DFT results

At the PBE level, La2S in P-3m1, #164 shows a net magnetization of 0.0 μ_B/atom.
According to r2SCAN+rVV10, ottemannite Sn2S3 in Pnma, #62 has a calculated band gap of 0.8 eV. When it is measured, the band gap is 1.1 eV (single crystal, 300 K, indirect, XPS and IPES).
According to r2SCAN, Fe2CoB in I-4, #82 has a net magnetization of 1.6 μ_B/atom.
At the PBE level, CrGe2O6 in P42/mnm shows a net magnetization of 0.2 μ_B/atom.
At the r2SCAN level, PbAuF8 in P1, #1 (anion: F) shows a reaction energy for hydrolysis to HF of -2.38 eV per H₂O.
At the r2SCAN+rVV10 level, InGeAsSe in P-3m1, #164 shows a signed distance to the hull of all other phases (positive above) of 46 meV/atom.
According to r2SCAN+U, NiVO3 in C2, #5 has a cell volume per atom of 10 Å³/atom.
At the r2SCAN+D4 level, Bi2O2S in P-3m1, #164 shows a formation energy from the elements of -1.1 eV/atom.
At the PBEsol level, TiBe2 in Fd-3m, #227 shows a cell volume per atom of 11 Å³/atom.
According to r2SCAN, clinoenstatite-type MgGeO3 has a crystal density of 4.43 g/cm3, a signed distance to the hull of all other phases (positive above) of -8 meV/atom and a crystal binding energy relative to isolated atoms of 5.17 eV/atom. Measurements on MgGeO3 (ilmenite, R-3) find a density of 4.97 g/cm³.
At the r2SCAN level, NaBC in R3m, #160 shows a r2SCAN-calculated ε_inf of 8.60.
According to HSEsol, Ba3Ge7S17 in P1 has a calculated direct band gap of 2.76 eV, a crystal density of 3.66 g/cm3 and a signed distance to the hull of all other phases (positive above) of 47 meV/atom.